Computed values

| Crystal | Space group | Functional | Remark | ΔE_mix vs. Ibam ZnSiO3 and Ibam ZnGeO3 [meV/atom] |
|---|---|---|---|---|
| GeO12Si3Zn4 | Cm | PBEsol0 | doubtful: it includes the strain energy of another functional's geometry | 5.601 |